- B1 yttrium mononitride, (001) surface plane, 12.1-Å-thick slab: DFT (PBEsol) electron affinity 3.16 eV
- SnSi2Ge3 [P3m1], (11-20) surface, 4.0 Å film, hydrogen-capped: DFT-LDA electron affinity 3.15 eV
- Li2O [Fm-3m], (111) surface, 16.0 Å film: HSE06@PBE electron affinity 0.90 eV
- α-LiAlO2 [R-3m], (11-20) surface, 8.5 Å film: HSE06@PBE electron affinity 2.04 eV
- zincblende zinc telluride, (110) surface plane, 4.4-Å-thick slab: RPBE+D3(BJ) electron affinity 2.92 eV [experimental value: ZnTe (cubic, F-43m): electron affinity = 3.5 eV]
- ZnSnAsP [Cc], (010) surface plane, 8.1-Å-thick slab: HSE06@PBE electron affinity 4.19 eV
- PbSnO2 [P4mm], two-dimensional (2D) nanosheet, 3 ML: HSE06@PBE (remark: doubtful) electron affinity 5.07 eV
- InSb3Te6 [Cm], two-dimensional (2D) nanosheet, layer count 1: DFT-LDA (remark: doubtful) electron affinity 4.80 eV
- As2Sb2Se3Te3 [Cm], two-dimensional (2D) nanosheet, layer count 1: DFT-LDA (remark: doubtful) electron affinity 4.25 eV
- zincblende cadmium(II) oxide, (110) surface plane, 10.6-Å-thick slab: DFT (PBE) electron affinity 5.24 eV
- zirconium titanate [P21], (001) surface plane, 15.2-Å-thick slab: vdW-DF-cx electron affinity 1.53 eV
- Ga2SeS [R3m], two-dimensional (2D) nanosheet, 2 ML: HSE06@PBE (remark: doubtful) electron affinity 3.97 eV